DFT results

BaLa5Ir3 (Pnma)
functional: r²SCAN
highest magnetic moment on any atom: 0.16 μB
net magnetization: 0.00 T
absolute spin polarisation at the Fermi level: 0.00 %
energy change from FM to the most stable non-FM ordering: -6 meV per magnetic atom

Al3 Cu2 Ni8 Ta2 Zn5 (P4/mmm, no. 123)
functional: r²SCAN
remark: the magnetic order is undecided
highest magnetic moment on any atom: 0.10 μB
net magnetization: 0.02 T
absolute spin polarisation at the Fermi level: 0.00 %
energy change from FM to the most stable non-FM ordering: 1 meV per magnetic atom

B1 Mn5 Si3 (P6₃/mcm, no. 193)
functional: r²SCAN
highest magnetic moment on any atom: 2.64 μB
net magnetization: 1.42 T
absolute spin polarisation at the Fermi level: 10 %
energy change from FM to the most stable non-FM ordering: 108 meV per magnetic atom

Ni2 Pd4 Sc1 (Cmmm, no. 65)
functional: GGA-PBEsol
remark: the magnetic order is undecided
highest magnetic moment on any atom: 0.73 μB
net magnetization: 0.19 T
absolute spin polarisation at the Fermi level: 59 %
energy change from FM to the most stable non-FM ordering: 0.0 meV per magnetic atom

Fe1 Ru1 (P6̄m2, no. 187)
functional: r²SCAN
highest magnetic moment on any atom: 2.90 μB
net magnetization: 0.00 T
absolute spin polarisation at the Fermi level: 0.00 %
energy change from FM to the most stable non-FM ordering: -267 meV per magnetic atom

C1 Mn1 Ti1 V1 (I4mm, no. 107)
functional: r²SCAN
highest magnetic moment on any atom: 2.03 μB
net magnetization: 0.08 T
absolute spin polarisation at the Fermi level: 6 %

C1 Sc2 (P3̄m1, no. 164)
functional: r²SCAN
highest magnetic moment on any atom: 0.10 μB
net magnetization: 0.00 T
absolute spin polarisation at the Fermi level: 0.00 %
energy change from FM to the most stable non-FM ordering: -26 meV per magnetic atom

Co3 Ni1 Sn2 (P3̄, no. 147)
functional: r²SCAN
remark: the magnetic order is undecided
highest magnetic moment on any atom: 1.97 μB
net magnetization: 0.68 T
absolute spin polarisation at the Fermi level: 39 %
energy change from FM to the most stable non-FM ordering: 0.0 meV per magnetic atom

S1 V1 (P6₃/mmc, no. 194)
functional: r2SCAN+rVV10
highest magnetic moment on any atom: 2.19 μB
net magnetization: 0.00 T
energy change from FM to the most stable non-FM ordering: -363.9 meV per magnetic atom

F4 Ni1 (C2/m, no. 12)
functional: r2SCAN+U+rVV10
remark: the magnetic order is undecided
highest magnetic moment on any atom: 1.04 μB
net magnetization: 0.21 T
absolute spin polarisation at the Fermi level: 100 %
energy change from FM to the most stable non-FM ordering: 0.8 meV per magnetic atom

Li2VF6 (P42/mnm)
functional: r2SCAN+U
remark: the magnetic order is undecided
highest magnetic moment on any atom: 0.78 μB
net magnetization: 0.13 T
energy change from FM to the most stable non-FM ordering: 0.0 meV per magnetic atom

Fe15 Mo2 Tb2 (R3̄m, no. 166)
functional: r²SCAN
remark: 4f moments left out
highest magnetic moment on any atom: 2.86 μB
net magnetization: 1.58 T
absolute spin polarisation at the Fermi level: 36 %
energy change from FM to the most stable non-FM ordering: 117 meV per magnetic atom

Fe2 O8 Zn5 (R3m, no. 160)
functional: r2SCAN+U
highest magnetic moment on any atom: 4.06 μB
net magnetization: 0.00 T
energy change from FM to the most stable non-FM ordering: -135 meV per magnetic atom

LaCmAu₂ (Amm2, no. 38)
functional: r²SCAN
highest magnetic moment on any atom: 6.97 μB
net magnetization: 0.00 T
absolute spin polarisation at the Fermi level: 0.00 %
energy change from FM to the most stable non-FM ordering: -15 meV per magnetic atom

Fe₂O(SO₄)₂·6H₂O (P1̄, no. 2)
functional: r2SCAN+U
highest magnetic moment on any atom: 3.70 μB
net magnetization: 0.00 T
energy change from FM to the most stable non-FM ordering: -195 meV per magnetic atom

Cr1 Si3 (C2/m, no. 12)
functional: r²SCAN
remark: the magnetic order is undecided
highest magnetic moment on any atom: 1.30 μB
net magnetization: 0.06 T
absolute spin polarisation at the Fermi level: 11 %
energy change from FM to the most stable non-FM ordering: 0.0 meV per magnetic atom